At the RPBE//rev-vdW-DF2 level, the rearrangement of Ti(NH2)Br2* into Ti(HBr)(NH)Br* on the N/Ti termination of TiN(100) (remark: this method puts whole depositions too far uphill) shows a reaction energy (each species adsorbed separately) of 2.25 eV. At the rev-vdW-DF2 level, the surface reaction SiHF_ads → SiH_ads + F_ads on NiSi(111), Ni/Si termination (remark: not checked against measurements) shows a reaction energy (each species adsorbed separately) of -0.88 eV. According to r2SCAN+rVV10, the reaction O-H* + Ru(EtCp)(NC4H4) → O-Ru(EtCp)* + pyrrole (Ru(EtCp)(NC4H4) = (ethylcyclopentadienyl)(pyrrolyl)ruthenium) on amorphous Ta2O5 with 4.7 OH per nm² (1.27 nm² cell) (remark: not checked against measurements; one patch of a glass that a learned potential made; the slab has a lower form) has a reaction energy (from the separated reactants to the adsorbed products) of -1.08 eV, a reaction energy (from the separated reactants to the separated products) of -0.05 eV, a reaction energy (from the separated reactants to the separated products, with the surface annealed) of -0.30 eV and a desorption energy of the gaseous product of 1.03 eV. According to r2SCAN+rVV10, the reaction [C2H5S]* + MoCl5 → Cl* + [C2H5S]MoCl4 at a full inhibitor layer of ethanethiol (bound by EtSH + OH* → C2H5S* + H2O; 4.5 per nm²), less one molecule per cell, on a-Al2O3 (7.2 OH/nm²) (cell footprint 1.11 nm²) (remark: not checked against measurements; one patch of a glass that a learned potential made; the slab has a lower form) has a reaction energy (from the separated reactants to the separated products) of -0.90 eV. At the optB88-vdW//rev-vdW-DF2 level, the reaction Ni(EtCp)* → Ni* + (EtCp)* on Ni-terminated δ-Ni2Si(100) (axes b < a < c) (remark: this method puts whole depositions too far uphill) shows a reaction energy (each species adsorbed separately) of 0.22 eV. At the rev-vdW-DF2 level, the reaction Hf(N(CH3)2)2(NH)* + H* → Hf(N(CH3)2)(NH)* + HN(CH3)2* on Hf/N-terminated HfN(100) (remark: this method puts whole depositions too far uphill; the program warned about an electronic state) shows a reaction energy (each species adsorbed separately) of 0.95 eV. According to optB88-vdW//rev-vdW-DF2, the reaction Al(CH2CHCH2)(N(CH3)2)2* → Al(N(CH3)2)2* + CH2CHCH2* on Al/Co-terminated CoAl(110) (remark: this method puts whole depositions too far uphill; the program warned about an electronic state) has a reaction energy (each species adsorbed separately) of -0.12 eV. According to HSE06-D3(BJ)//r2SCAN+rVV10, the reaction BuSH → SBu* + H* (by S-H scission; BuSH = butanethiol) on 2×1-reconstructed Ge(100) with both atoms of each dimer terminated by one H apiece (cell footprint 1.28 nm²) (remark: not checked against measurements) has a reaction energy (from the separated reactants to the adsorbed products) of -0.55 eV. According to optB88-vdW//rev-vdW-DF2, the reaction NO* → N* + O* on Sc/Si-terminated ScSi(010) (axes c < a < b) (remark: not checked against measurements; the program warned about an electronic state) has a reaction energy (each species adsorbed separately) of -2.41 eV. According to rev-vdW-DF2, the reaction AlH3* + CuI* → AlH3I* + Cu* on Al-terminated θ-CuAl2(001) (remark: this method puts whole depositions too far uphill; the surface itself rearranges) has a reaction energy (each species adsorbed separately) of 0.13 eV. At the HSE06-D3(BJ)//r2SCAN+rVV10 level, the reaction Hacac → C5H7O2* + H* (Hacac = acetylacetone (enol)) on AlN(0001), with NH2 on three in four of the top Al atoms and NH3 on the rest (1.00 nm² cell) (remark: not checked against measurements; the polar slab has an unscreened field) shows a reaction energy (from the separated reactants to the adsorbed products) of -0.57 eV. At the r2SCAN+rVV10//rev-vdW-DF2 level, the elementary step *SiH4 + *F → *SiH3 + *HF on the Si-terminated RhSi(011) surface (MnP structure, b < a < c) (remark: not checked against measurements) shows a reaction energy (each species adsorbed separately) of 0.64 eV. At the optB88-vdW//rev-vdW-DF2 level, the formation of CH3CH* and H* from C2H5* on the Mo/N-terminated β-Mo2N(001) slab (remark: not checked against measurements) shows a reaction energy (each species adsorbed separately) of 0.04 eV. At the r2SCAN+rVV10//rev-vdW-DF2 level, the reaction Ru(C2H5)Cp(CO)2* → Ru(C2H4)Cp(CO)2* + H* on Ru(10-15) (remark: this method puts whole depositions too far uphill) shows a reaction energy (each species adsorbed separately) of -1.81 eV. According to r2SCAN+rVV10//rev-vdW-DF2, the reaction Mo(CH2CHCH2)Cp(CO)2* → Mo(CH2CHCH2)Cp(CO)* + CO* on Mo(321) (remark: this method puts whole depositions too far uphill) has a reaction energy (each species adsorbed separately) of -0.90 eV. At the rev-vdW-DF2 level, the surface reaction CH3C(O)CHCHCHC(ads) + O(ads) → CH2C(O)CHCHCHC(ads) + OH(ads) on Rh(211) (remark: not checked against measurements) shows a reaction energy (each species adsorbed separately) of -0.09 eV.